| formula | case | method | remark | transition-state energy of a proton's move on adsorption (relative to the separated reactants) [eV] |
|---|---|---|---|---|
| amorphous Ta2O5 with 4.7 OH per nm² | reaction O-H* + MoO2Cl2 → O-MoOCl2(OH)*, 1.27 nm² cell | HSE06-D3(BJ)//r2SCAN+rVV10 | r2SCAN+rVV10 missed its lab check on barriers; a lower path may exist; a proton moves first, over the path's highest saddle; one patch of a glass that a learned potential made; the slab has a lower form | -1.21 |
| a-HfO₂ (6.7 OH/nm²) | reaction TiCl4 → TiCl3* + Cl*, lateral cell area: 1.19 nm² | HSE06-D3(BJ)//r2SCAN+rVV10 | r2SCAN+rVV10 missed its lab check on barriers; a lower path may exist; a proton moves first, over the path's highest saddle; one patch of a glass that a learned potential made | -1.54 |